Relaxed structures from a DFT study of Zr on Si's site at the Frank partial of interstitial type in Si (Fd-3m)

They can include metastable forms and reference structures, such as a clean host or a free molecule. Learned potentials proposed many of the starting structures, and made any amorphous part.

The defect in the dipole's cell (Si623Zr, charge +1, net moment 1 μB), relaxed in r2SCAN:
624
Lattice="20.0514 -20.3168 -0.0005 20.2121 20.3168 -0.0013 0 0 15.3992" pbc="T T T"
Si 25.364 -12.399 0.015
Si 25.379 -10.057 0.047
Si 18.66 -9.756 0.016
Si 14.135 -9.15 0.004
Si 20.909 -9.011 0.033
Si 14.145 -6.76 0.04
Si 23.344 5.911 0.049
Si 25.579 6.784 0.019
Si 18.806 9.022 0.031
Si 21.054 9.772 0.01
Si 14.329 10.053 0.049
Si 14.338 12.398 0.016
Si 16.609 12.982 0
Si 27.664 -9.532 0.087
Si 27.66 -7.152 0.093
Si 20.931 -6.66 0.067
Si 29.927 -6.59 0.093
Si 23.211 -5.977 0.081
Si 16.382 -5.891 0.061
Si 29.956 -4.203 0.098
Si 23.253 -3.602 0.114
Si 16.392 -3.512 0.108
Si 25.542 -2.899 0.128
Si 11.805 -2.809 0.116
Si 18.673 -2.735 0.113
Si 21.053 2.75 0.106
Si 27.919 2.823 0.061
Si 23.334 3.53 0.089
Si 16.463 3.603 0.125
Si 16.505 5.978 0.087
Si 9.784 6.555 0.122
Si 18.784 6.67 0.065
Si 12.05 7.135 0.106
Si 12.047 9.516 0.086
Si 25.477 -0.475 0.224
Si 18.722 -0.364 0.174
Si 21 0.378 0.165
Si 14.175 2.893 0.156
Si 9.764 4.159 0.17
Si 27.753 0.169 0.265
Si 14.181 0.473 0.269
Si 11.917 -0.294 0.423
Si 8.293 -1.337 1.474
Si 6.004 -1.137 1.603
Si 33.554 -0.941 1.739
Si 5.939 1.124 1.66
Zr 29.967 1.652 1.716
Si 3.826 1.953 1.749
Si 22.072 18.349 1.742
Si 19.705 -19.145 1.766
Si 6.388 -4.769 1.84
Si 8.505 -3.632 1.839
Si 35.692 -1.84 1.779
Si 33.002 1.348 1.837
Si 37.761 1.979 1.754
Si 31.531 3.739 1.822
Si 22.125 16.007 1.838
Si 19.924 19.163 1.767
Si 24.122 -16.066 1.874
Si 17.572 -15.995 1.852
Si 19.766 -15.202 1.865
Si 26.448 -13.258 1.939
Si 13.138 -13.09 1.878
Si 19.764 -12.869 1.902
Si 15.322 -12.177 1.897
Si 22 -12.143 1.919
Si 15.305 -9.832 1.928
Si 10.824 -9.562 1.892
Si 17.531 -8.995 1.946
Si 10.866 -7.184 1.887
Si 33.319 -4.736 1.891
Si 35.585 -4.172 1.879
Si 6.367 4.734 1.898
Si 33.525 4.938 1.855
Si 26.743 6.054 1.945
Si 28.862 7.212 1.884
Si 22.205 9.031 1.936
Si 28.908 9.596 1.885
Si 24.434 9.886 1.914
Si 17.706 12.16 1.916
Si 24.438 12.245 1.882
Si 19.94 12.889 1.895
Si 26.621 13.221 1.863
Si 13.253 13.254 1.938
Si 19.929 15.222 1.858
Si 28.747 -10.449 2.016
Si 22.023 -9.807 1.955
Si 24.3 -9.182 1.974
Si 31.005 -7.508 2.014
Si 24.325 -6.816 2.002
Si 17.538 -6.638 1.983
Si 26.609 -6.203 2.021
Si 12.988 -6.023 1.969
Si 19.799 -5.873 1.997
Si 26.658 -3.789 2.044
Si 12.974 -3.588 2.031
Si 19.829 -3.511 2.033
Si 22.119 -2.786 2.044
Si 15.237 -2.732 2.041
Si 24.487 2.742 2.018
Si 19.899 3.53 2.029
Si 26.754 3.613 1.984
Si 19.928 5.894 1.992
Si 13.117 6.203 2.035
Si 22.192 6.669 1.971
Si 15.397 6.824 2.009
Si 8.701 7.489 2.032
Si 15.417 9.188 1.976
Si 17.69 9.822 1.952
Si 10.962 10.431 2.014
Si 28.966 -3.21 2.059
Si 22.14 -0.411 2.099
Si 17.581 0.423 2.108
Si 24.409 0.351 2.142
Si 17.609 2.799 2.052
Si 10.798 3.153 2.13
Si 13.078 3.796 2.072
Si 28.926 -0.785 2.21
Si 15.312 -0.338 2.167
Si 10.874 0.717 2.424
Si 8.818 -0.067 3.337
Si 5.023 -1.928 3.55
Si 31.12 0.188 3.473
Si 36.708 1.189 3.645
Si 7.14 1.594 3.581
Si 34.527 1.957 3.552
Si 20.729 -18.343 3.693
Si 32.544 -1.641 3.715
Si 2.866 -1.16 3.657
Si 36.803 -1.123 3.679
Si 2.818 1.153 3.672
Si 30.096 4.14 3.734
Si 18.894 18.366 3.686
Si 20.838 -16.002 3.785
Si 23.055 -15.266 3.802
Si 16.517 -15.212 3.796
Si 23.086 -12.952 3.841
Si 16.456 -12.889 3.822
Si 18.666 -12.088 3.833
Si 11.97 -10.209 3.822
Si 9.714 -6.534 3.802
Si 5.181 -4.217 3.755
Si 9.729 -4.144 3.787
Si 32.259 -3.925 3.839
Si 7.448 3.877 3.82
Si 34.572 4.247 3.807
Si 30.035 6.55 3.775
Si 32.152 7.746 3.808
Si 25.595 9.177 3.84
Si 27.755 10.247 3.81
Si 21.054 12.113 3.821
Si 27.794 12.614 3.792
Si 23.268 12.919 3.804
Si 16.612 12.977 3.83
Si 23.224 15.241 3.767
Si 16.629 15.298 3.786
Si 18.849 16.022 3.777
Si 25.365 -12.397 3.865
Si 25.381 -10.054 3.898
Si 18.669 -9.747 3.868
Si 27.666 -9.529 3.937
Si 14.135 -9.148 3.856
Si 20.917 -9.002 3.884
Si 27.661 -7.147 3.947
Si 14.146 -6.759 3.892
Si 20.941 -6.651 3.917
Si 23.223 -5.966 3.931
Si 16.383 -5.89 3.912
Si 27.982 2.83 3.885
Si 23.339 3.532 3.939
Si 23.346 5.912 3.897
Si 16.505 5.979 3.937
Si 18.784 6.671 3.914
Si 25.582 6.782 3.871
Si 18.806 9.023 3.879
Si 12.046 9.517 3.937
Si 21.054 9.772 3.858
Si 14.33 10.053 3.898
Si 14.34 12.397 3.863
Si 29.925 -6.579 3.954
Si 29.951 -4.184 3.995
Si 23.27 -3.589 3.961
Si 16.393 -3.511 3.959
Si 25.568 -2.89 3.978
Si 11.803 -2.808 3.966
Si 18.674 -2.734 3.963
Si 25.607 -0.47 4.049
Si 18.724 -0.363 4.024
Si 21.003 0.379 4.016
Si 21.056 2.75 3.955
Si 14.174 2.893 4.006
Si 16.463 3.603 3.975
Si 9.762 4.159 4.02
Si 9.784 6.555 3.972
Si 12.049 7.136 3.957
Si 27.932 0.263 4.126
Si 14.178 0.473 4.119
Si 11.914 -0.294 4.273
Si 8.288 -1.336 5.325
Si 5.999 -1.138 5.454
Si 5.934 1.123 5.511
Si 31.537 1.407 5.479
Si 19.696 -19.143 5.606
Si 35.87 -1.951 5.629
Si 33.776 -1.099 5.599
Si 33.797 1.169 5.568
Si 3.821 1.952 5.599
Si 37.752 1.988 5.588
Si 22.064 18.351 5.588
Si 19.913 19.161 5.611
Si 24.121 -16.067 5.724
Si 17.588 -15.989 5.715
Si 19.779 -15.201 5.721
Si 13.11 -13.174 5.733
Si 15.291 -12.209 5.749
Si 10.822 -9.561 5.744
Si 10.864 -7.183 5.737
Si 6.387 -4.767 5.689
Si 35.639 -4.249 5.732
Si 8.503 -3.631 5.689
Si 31.248 3.688 5.707
Si 6.366 4.733 5.748
Si 33.349 4.824 5.712
Si 28.878 7.195 5.721
Si 28.912 9.584 5.725
Si 24.438 12.244 5.731
Si 19.942 12.886 5.743
Si 26.62 13.223 5.712
Si 19.931 15.218 5.704
Si 22.126 16.008 5.686
Si 26.448 -13.258 5.789
Si 19.77 -12.868 5.755
Si 22.003 -12.143 5.77
Si 15.293 -9.855 5.779
Si 22.025 -9.807 5.806
Si 24.3 -9.183 5.825
Si 17.521 -9.005 5.796
Si 17.535 -6.645 5.832
Si 12.987 -6.022 5.819
Si 19.799 -5.875 5.845
Si 33.35 -4.751 5.766
Si 26.79 3.594 5.837
Si 19.929 5.895 5.841
Si 26.757 6.037 5.787
Si 22.193 6.669 5.82
Si 22.205 9.032 5.785
Si 15.418 9.188 5.825
Si 17.691 9.825 5.799
Si 24.435 9.885 5.763
Si 17.706 12.164 5.76
Si 13.262 13.243 5.795
Si 28.748 -10.448 5.866
Si 31.01 -7.504 5.869
Si 24.322 -6.818 5.854
Si 26.603 -6.205 5.875
Si 26.645 -3.796 5.902
Si 12.973 -3.588 5.881
Si 19.832 -3.512 5.88
Si 28.926 -3.162 5.944
Si 22.125 -2.785 5.889
Si 15.236 -2.732 5.891
Si 22.172 -0.41 5.929
Si 24.515 2.741 5.852
Si 17.609 2.799 5.901
Si 19.9 3.531 5.877
Si 13.078 3.795 5.922
Si 13.117 6.202 5.885
Si 15.397 6.824 5.859
Si 8.701 7.489 5.881
Si 10.963 10.433 5.864
Si 15.312 -0.338 6.015
Si 24.459 0.345 5.958
Si 17.581 0.424 5.956
Si 10.797 3.152 5.979
Si 28.891 -0.717 6.203
Si 10.869 0.716 6.275
Si 8.81 -0.065 7.189
Si 30.892 0.057 7.232
Si 5.017 -1.929 7.401
Si 7.126 1.593 7.436
Si 20.718 -18.345 7.545
Si 32.564 -1.593 7.5
Si 2.858 -1.161 7.508
Si 2.81 1.153 7.522
Si 34.709 1.962 7.52
Si 20.843 -16.004 7.641
Si 16.492 -15.21 7.636
Si 5.181 -4.22 7.607
Si 9.727 -4.144 7.637
Si 36.85 -1.139 7.557
Si 36.844 1.175 7.555
Si 29.988 4.186 7.63
Si 34.54 4.252 7.629
Si 27.794 12.61 7.638
Si 23.225 15.24 7.616
Si 18.866 16.011 7.634
Si 18.931 18.353 7.557
Si 23.058 -15.268 7.655
Si 23.087 -12.953 7.692
Si 16.452 -12.891 7.67
Si 25.366 -12.397 7.715
Si 18.663 -12.09 7.682
Si 11.969 -10.216 7.67
Si 25.382 -10.054 7.748
Si 18.665 -9.75 7.718
Si 14.131 -9.152 7.705
Si 20.913 -9.006 7.733
Si 14.145 -6.761 7.74
Si 9.712 -6.534 7.652
Si 32.264 -3.881 7.676
Si 7.447 3.874 7.67
Si 23.351 5.909 7.743
Si 30.01 6.571 7.654
Si 25.589 6.775 7.715
Si 32.14 7.739 7.655
Si 18.807 9.025 7.728
Si 25.598 9.172 7.686
Si 21.057 9.771 7.708
Si 27.757 10.241 7.654
Si 21.055 12.113 7.672
Si 14.346 12.39 7.721
Si 23.269 12.917 7.654
Si 16.622 12.955 7.692
Si 16.653 15.269 7.659
Si 27.667 -9.528 7.787
Si 27.664 -7.145 7.797
Si 20.935 -6.655 7.767
Si 29.928 -6.568 7.804
Si 23.215 -5.971 7.782
Si 16.381 -5.892 7.76
Si 29.951 -4.171 7.84
Si 23.259 -3.595 7.813
Si 16.394 -3.512 7.806
Si 25.546 -2.89 7.833
Si 11.803 -2.809 7.816
Si 18.675 -2.735 7.809
Si 21.016 0.378 7.849
Si 21.064 2.75 7.798
Si 27.936 2.818 7.783
Si 23.35 3.528 7.779
Si 16.464 3.604 7.824
Si 16.507 5.979 7.787
Si 9.783 6.553 7.821
Si 18.786 6.672 7.763
Si 12.048 7.133 7.806
Si 12.047 9.513 7.786
Si 14.331 10.047 7.751
Si 25.547 -0.468 7.928
Si 18.733 -0.363 7.864
Si 14.175 2.893 7.855
Si 9.761 4.157 7.87
Si 27.809 0.297 8.041
Si 14.178 0.473 7.967
Si 11.914 -0.295 8.121
Si 8.281 -1.338 9.175
Si 31.385 1.355 9.2
Si 5.992 -1.138 9.306
Si 33.739 -1.107 9.436
Si 5.916 1.123 9.367
Si 33.668 1.154 9.381
Si 19.741 -19.147 9.493
Si 6.386 -4.774 9.542
Si 8.501 -3.633 9.54
Si 35.845 -1.944 9.479
Si 3.797 1.949 9.461
Si 37.814 1.987 9.498
Si 31.214 3.656 9.523
Si 22.132 16.005 9.54
Si 22.075 18.347 9.452
Si 19.928 19.159 9.485
Si 24.122 -16.071 9.576
Si 17.576 -15.988 9.556
Si 19.769 -15.201 9.567
Si 26.447 -13.26 9.639
Si 13.098 -13.193 9.574
Si 19.767 -12.87 9.604
Si 15.28 -12.218 9.594
Si 22 -12.145 9.62
Si 15.286 -9.863 9.627
Si 10.819 -9.563 9.592
Si 17.515 -9.012 9.645
Si 10.863 -7.185 9.586
Si 33.34 -4.739 9.604
Si 35.631 -4.246 9.578
Si 6.366 4.731 9.598
Si 33.325 4.8 9.55
Si 26.74 6.042 9.649
Si 28.853 7.221 9.584
Si 22.208 9.03 9.635
Si 28.9 9.598 9.586
Si 24.44 9.88 9.613
Si 17.711 12.153 9.621
Si 24.439 12.241 9.583
Si 19.945 12.883 9.598
Si 26.624 13.213 9.565
Si 13.259 13.252 9.642
Si 19.939 15.214 9.563
Si 28.748 -10.451 9.716
Si 22.021 -9.81 9.655
Si 24.295 -9.187 9.674
Si 31.01 -7.51 9.713
Si 24.315 -6.824 9.703
Si 17.529 -6.651 9.681
Si 26.595 -6.212 9.723
Si 12.986 -6.024 9.668
Si 19.792 -5.88 9.695
Si 26.632 -3.806 9.748
Si 12.974 -3.589 9.73
Si 19.823 -3.517 9.731
Si 22.111 -2.789 9.74
Si 15.237 -2.733 9.739
Si 24.489 2.743 9.717
Si 17.614 2.799 9.749
Si 19.907 3.531 9.724
Si 26.749 3.603 9.693
Si 19.933 5.896 9.69
Si 13.117 6.201 9.734
Si 22.199 6.667 9.669
Si 15.398 6.823 9.71
Si 8.7 7.487 9.731
Si 15.419 9.186 9.678
Si 17.693 9.818 9.654
Si 10.964 10.43 9.711
Si 28.91 -3.17 9.789
Si 22.137 -0.412 9.787
Si 24.402 0.347 9.823
Si 17.585 0.423 9.799
Si 10.798 3.152 9.829
Si 13.078 3.795 9.771
Si 15.314 -0.338 9.861
Si 28.829 -0.73 10.043
Si 10.873 0.715 10.123
Si 8.816 -0.066 11.033
Si 30.84 0.071 11.042
Si 5.019 -1.929 11.258
Si 32.517 -1.581 11.341
Si 7.136 1.594 11.277
Si 20.705 -18.347 11.444
Si 2.86 -1.161 11.372
Si 36.815 -1.137 11.414
Si 2.801 1.152 11.401
Si 36.763 1.176 11.398
Si 34.604 1.944 11.35
Si 18.904 18.359 11.414
Si 20.838 -16.006 11.487
Si 23.055 -15.27 11.502
Si 16.481 -15.22 11.48
Si 23.084 -12.956 11.542
Si 16.443 -12.899 11.515
Si 18.655 -12.096 11.53
Si 11.968 -10.22 11.516
Si 9.713 -6.535 11.502
Si 5.18 -4.219 11.458
Si 9.729 -4.145 11.486
Si 32.254 -3.877 11.52
Si 7.448 3.876 11.519
Si 29.983 4.171 11.458
Si 34.526 4.241 11.465
Si 30.011 6.559 11.491
Si 32.137 7.733 11.497
Si 25.597 9.174 11.545
Si 27.761 10.236 11.522
Si 21.055 12.112 11.527
Si 27.797 12.606 11.499
Si 23.269 12.917 11.506
Si 16.619 12.961 11.543
Si 23.224 15.24 11.472
Si 16.646 15.275 11.506
Si 18.859 16.015 11.483
Si 25.363 -12.401 11.565
Si 25.378 -10.058 11.596
Si 18.66 -9.755 11.566
Si 27.663 -9.533 11.636
Si 14.129 -9.155 11.554
Si 20.907 -9.011 11.582
Si 27.658 -7.153 11.644
Si 14.143 -6.764 11.589
Si 20.929 -6.661 11.616
Si 29.925 -6.585 11.645
Si 23.207 -5.978 11.63
Si 16.379 -5.894 11.61
Si 27.927 2.801 11.614
Si 23.338 3.531 11.639
Si 23.348 5.911 11.6
Si 16.507 5.978 11.637
Si 18.787 6.671 11.615
Si 25.586 6.78 11.575
Si 18.807 9.024 11.584
Si 12.047 9.513 11.634
Si 21.057 9.77 11.559
Si 14.329 10.053 11.601
Si 14.342 12.398 11.569
Si 29.945 -4.197 11.671
Si 23.247 -3.603 11.661
Si 16.391 -3.514 11.657
Si 25.531 -2.902 11.678
Si 11.804 -2.809 11.665
Si 18.671 -2.737 11.661
Si 18.717 -0.364 11.718
Si 20.992 0.378 11.705
Si 21.055 2.75 11.656
Si 14.177 2.893 11.704
Si 16.466 3.602 11.673
Si 9.762 4.157 11.72
Si 9.784 6.553 11.671
Si 12.049 7.133 11.655
Si 25.511 -0.48 11.773
Si 14.183 0.473 11.816
Si 27.764 0.273 11.877
Si 11.918 -0.294 11.97
Si 8.294 -1.336 13.023
Si 31.297 1.319 13.055
Si 6.006 -1.138 13.155
Si 5.944 1.123 13.214
Si 35.789 -1.928 13.335
Si 33.674 -1.092 13.296
Si 33.588 1.171 13.259
Si 3.833 1.953 13.307
Si 31.221 3.632 13.339
Si 22.056 18.353 13.305
Si 19.901 19.163 13.34
Si 19.643 -19.143 13.364
Si 24.122 -16.066 13.426
Si 17.572 -15.999 13.395
Si 19.766 -15.209 13.412
Si 13.097 -13.192 13.418
Si 15.279 -12.22 13.441
Si 10.822 -9.565 13.44
Si 10.865 -7.186 13.436
Si 6.388 -4.768 13.391
Si 33.334 -4.727 13.449
Si 35.623 -4.235 13.424
Si 8.505 -3.631 13.389
Si 37.677 1.977 13.381
Si 6.367 4.734 13.448
Si 33.322 4.801 13.388
Si 28.916 9.571 13.45
Si 24.438 12.244 13.434
Si 19.94 12.888 13.449
Si 26.621 13.222 13.415
Si 19.927 15.221 13.416
Si 22.122 16.009 13.392
Si 26.448 -13.258 13.489
Si 19.76 -12.877 13.451
Si 21.994 -12.151 13.468
Si 15.286 -9.863 13.475
Si 22.015 -9.817 13.504
Si 24.289 -9.195 13.523
Si 17.515 -9.012 13.494
Si 17.529 -6.651 13.531
Si 12.987 -6.024 13.517
Si 19.791 -5.881 13.545
Si 26.759 3.599 13.519
Si 19.929 5.894 13.542
Si 26.752 6.04 13.506
Si 22.192 6.668 13.521
Si 28.887 7.176 13.451
Si 22.205 9.031 13.487
Si 15.418 9.188 13.527
Si 17.69 9.827 13.507
Si 24.434 9.886 13.464
Si 17.704 12.167 13.477
Si 13.255 13.261 13.491
Si 28.748 -10.45 13.565
Si 31.01 -7.513 13.558
Si 24.307 -6.835 13.551
Si 26.584 -6.226 13.571
Si 26.615 -3.826 13.59
Si 12.974 -3.589 13.58
Si 19.822 -3.518 13.582
Si 28.892 -3.216 13.607
Si 22.11 -2.791 13.591
Si 15.236 -2.733 13.59
Si 22.121 -0.415 13.636
Si 24.489 2.738 13.573
Si 17.608 2.798 13.601
Si 19.898 3.53 13.577
Si 13.08 3.796 13.621
Si 13.118 6.202 13.584
Si 15.398 6.824 13.559
Si 8.701 7.489 13.581
Si 10.964 10.428 13.56
Si 15.312 -0.338 13.715
Si 24.382 0.344 13.668
Si 17.582 0.423 13.655
Si 10.799 3.153 13.679
Si 28.805 -0.802 13.81
Si 10.878 0.716 13.972
Si 8.823 -0.068 14.886
Si 30.687 0.079 14.943
Si 5.026 -1.928 15.101
Si 7.147 1.594 15.131
Si 32.423 -1.538 15.198
Si 2.87 -1.16 15.21
Si 2.82 1.152 15.225
Si 20.73 -18.344 15.252
Si 20.836 -16.003 15.336
Si 16.497 -15.229 15.321
Si 5.181 -4.218 15.306
Si 9.73 -4.145 15.336
Si 36.772 -1.122 15.266
Si 36.588 1.186 15.305
Si 34.358 1.924 15.328
Si 30.089 4.118 15.339
Si 34.544 4.226 15.286
Si 32.152 7.742 15.349
Si 27.795 12.612 15.342
Si 23.224 15.241 15.318
Si 18.842 16.025 15.336
Si 18.871 18.371 15.268
Si 23.053 -15.267 15.353
Si 23.084 -12.953 15.391
Si 16.441 -12.903 15.361
Si 18.655 -12.098 15.378
Si 11.97 -10.212 15.367
Si 9.714 -6.535 15.351
Si 32.257 -3.85 15.366
Si 7.45 3.877 15.369
Si 30.044 6.536 15.388
Si 25.595 9.178 15.391
Si 27.756 10.245 15.361
Si 21.054 12.113 15.374
Si 23.267 12.919 15.354
Si 16.622 15.305 15.369
